Calculated properties

Q: What does r2SCAN meta-GGA give for a (0001) film of Sc4Co2Au (about 14 Å thick (on the ordered crystal's own axes), with Y for the outermost Sc)?
A: The work function is 2.3 eV.

Q: What does HSE06 hybrid DFT give for a (110)-oriented surface of orthorhombic Zr2Ni2In (Cmmm) (film 11.3 angstroms in thickness)?
A: The work function is 3.7 eV.